We ran HSE06 (partly with r2SCAN force constants) + T-matrix and Boltzmann transport on Ni on C's site in 4H-SiC (P63mc) (4H polytype, quasi-cubic (k) C site, charge +2, Ni relaxed off the site, like an interstitial beside a vacancy, no free-carrier scattering, 1e20 defects/cm³, averaged over directions) (remark: the same calculation in r2SCAN missed its lab check on dopants that give free carriers; the defect's scattering is probably a little low; from a small supercell, whose images affect the defect strongly) and found that its κ_L (300 K, defect IFC perturbation only) is 173 W/m·K.
When the reaction HfH* + F* + SiH4(g) → HfH2* + SiH3F(g) at a top Hf atom (originally bonded to 6 F) on HfF4(100) (simulation cell with a 1.52 nm² cross-section parallel to the surface) is calculated with rev-vdW-DF2//r2SCAN+rVV10 (remark: not checked against measurements), the reaction energy ΔE for taking up the ligand is 0.97 eV.